Simulation summary

1. PtTiS4 [P3m1, trigonal], (10-13) surface plane: r²SCAN+rVV10 surface energy per unit area 0.81 J/m^2
2. Mg3Pt17Ga4 [I4/mmm, tetragonal], (1 1 6) surface plane: r2SCAN surface energy per unit area 1.67 J/m^2
3. LaBr2Cl [P21/m, monoclinic], (2 0 -1) surface plane: r²SCAN+rVV10 surface energy per unit area 0.28 J/m^2
4. GdSc22AlTe12S24 [Pm], (101) surface: r²SCAN+rVV10 surface energy per unit area 0.59 J/m^2